DFT results

SiC (P6_3mc), B_C substitutional defect at a (0001) double Shockley SF (DSSF) with (6,2) stacking, 4H, Zhdanov indices toward the Si-face, defect charge -1, vs. its bulk cubic site on the low-energy side of the polar SF by HSE06 on r2SCAN geometries (VASP) (remark: not checked against measurements; uncertain by about 0.01 eV from the potential step across the fault) -> site energy ΔE in a cubic stacking environment, 0.9 Å from the centre of the planar defect towards the cation-terminated face 0.165 eV, E_site (cubic stacking, 1.6 Å from the fault midplane toward the anion face) 0.231 eV, site energy ΔE in a cubic stacking environment, 3.5 Å from the centre of the planar defect towards the cation-terminated face 0.099 eV